Sc4Ti2Zn7 (space group R3m, no. 160) was studied in PBEsol, where its D_calc equals 5.620 g/cc, its mean distance to the closest neighbouring atom equals 2.695 Å, its cell length a equals 5.118 Å, its lattice parameter c equals 28.65 Å, its average distance from Sc to its 14 nearest neighbors equals 3.049 Å and its average distance from Ti to its 14 nearest neighbors equals 3.054 Å.

The (110) surface of Zr4PdAu (space group P4/mmm) (4.7 Å film) was studied in HSE06, where its calculated Eg equals 0.00 eV.

the Ca2CrN3 (100) surface (space group P-1, no. 2) (4.7 Å thick film) was studied in revTPSS, where its conduction band minimum below the vacuum level equals 1.75 eV.

The point defect Mg_In (site 3 of 5) in In5Al2P7 (space group P1, no. 1) (1 out of 10) was studied in r²SCAN, where its substitutional energy equals 0.36 eV.